When Mg on In's site in bixbyite In2O3 [Ia-3] (charge -1, on the In site with 6 O at 2.18 Å, atom: O with 3 In at 2.11 to 2.20 Å and 1 Mg at 2.15 Å, 2.1 Å from the defect) is calculated with DFT-r2SCAN, the net Bader charge on O in the ground state is -1.33 e and the shift in the QTAIM atomic charge of O from its value in the defect-free crystal is -0.04 e.

We ran DFT-r2SCAN on a F–Al defect pair (FO–AlTi) in anatase titanium dioxide [I4_1/amd, No. 141] (charge 0) and found that its Bader charge on a single O atom at 4.8 Å from the defect centre is -1.15 e and its Bader charge on a single Ti atom at 5.3 Å from the defect centre is 2.32 e.